DFT results

t-ZrO2:Ga (P42/nmc) with 6.25% Ga on the cation sublattice and 1.56% charge-compensating V_O on the O sublattice (zero external stress, random alloy modelled by one Zr30Ga2O63 SQS) was studied in HSE (remark: not checked against measurements), where its calculated band gap (counting any defect levels) equals 5.54 eV.

Within r²SCAN, wurtzite Zn0.67Mg0.33O alloyed with Sr at 8.33% of the cation sites (zero external stress, random alloy modelled by one Zn28Mg16Sr4O48 SQS) (remark: the same calculation in HSE06 missed its lab check) is found to have a calculated band gap (counting any defect levels) of 2.17 eV.

SrHfO3 perovskite ((001) film, biaxial ε∥ = +3%, SG Pnma) was studied in DD-PBE0 on r2SCAN+rVV10 geometries (remark: not checked against measurements), where its calculated band gap equals 6.09 eV.

Within HSE06 on r2SCAN+rVV10 geometries, Ba-doped SrTiO3 perovskite (4 Ba replacing Sr per 8 f.u.) (one quasi-random cell, (001) film clamped to the lattice of SrVO3, space group P42mc) (remark: not checked against measurements; for one orientation of the dopants) is found to have a calculated band gap of 3.51 eV.

Within HSE06 on r2SCAN+rVV10 geometries, tetragonal P42/nmc HfO2 with La and Mo substituting 6.25% and 3.12% of the cations, respectively (zero external stress, random alloy modelled by one Hf29La2MoO64 SQS) (remark: not checked against measurements; the tetragonal cell is distorted, and is tetragonal only on average) is found to have a calculated band gap (counting any defect levels) of 3.42 eV.

Ruddlesden-Popper Sr3Ti2O7 with 2 Sr replaced by Ca per 2 formula units (lowest arrangement found, stress-free, space group Cc) was studied in HSE06 on r2SCAN+rVV10 geometries (remark: not checked against measurements), where its calculated band gap equals 3.55 eV.

Within rev-vdW-DF2, a 5-layer stack of WS2 in AbA BaB CbC BaB AbA stacking (stacking listed bottom to top, anions in uppercase) (remark: not checked against measurements) is found to have a calculated band gap of 1.07 eV.

the tetragonal polymorph of Hf0.5Zr0.5O2 (P42/nmc) with cerium replacing 6.25% of the host cations (εxx = εyy = 0% referred to the polar phase's (001) plane, this phase's own lowest-energy orientation, one SQS realization, Hf15Zr15Ce2O64) was studied in HSE06 on r2SCAN+rVV10 geometries (remark: not checked against measurements), where its calculated band gap (counting any defect levels) equals 4.25 eV.

Within rev-vdW-DF2 with spin-orbit coupling, a 5-layer stack of BN in Ab Bc Cb Ac Cb stacking (sites lettered from the bottom, anions in capitals) (remark: not checked against measurements) is found to have a calculated band gap of 4.11 eV.

Within HSE06 on r2SCAN+rVV10 geometries, Pbca HfO2 with 6.25% Al cation-site substitution, 1.56% compensating O-site vacancies and 1.56% uncompensated O-site vacancies (zero external stress, random alloy modelled by one Hf30Al2O62 SQS) (remark: not checked against measurements) is found to have a calculated band gap (counting any defect levels) of 2.37 eV.

Within HSE06 on r2SCAN+rVV10 geometries, wurtzite-type AlN with calcium substituted on 12.5% and titanium on 12.5% of the cation sites (zero external stress, random alloy modelled by one Al36Ca6Ti6N48 SQS) (remark: this method missed its lab check) is found to have a calculated band gap (counting any defect levels) of 2.33 eV.

Within G0W0@r2SCAN on r2SCAN+rVV10 geometries, o-HfO2 (Pca2₁, polar) ((001) layer biaxially strained by +3%) (remark: not checked against measurements) is found to have a calculated band gap of 6.47 eV.